Computed values

Compound; Space group; Theory; aa component of the lattice thermal conductivity tensor at 300 K (phonon Boltzmann equation, DFT-HSE06) [W/m·K]; Lattice thermal conductivity along the b axis at 300 K from the Boltzmann transport equation with HSE06 [W/m·K]; HSE06 lattice thermal conductivity κ_lat in the c direction at 300 K from the phonon Boltzmann equation [W/m·K]; Mean free path above which phonons carry half of the heat at 300 K (Boltzmann transport, HSE06) [nm]; Isotopically pure mean κL at 300 K (HSE06, BTE) [W/m·K]; Four-phonon scattering fraction for heat-carrying phonons at 300 K (BTE, HSE06) [%]
tetragonal Ag₂BeGeSe₄; I4̄; DFT-HSE06; 1.23; 1.23; 0.93; 33.4; 1.14; 25.2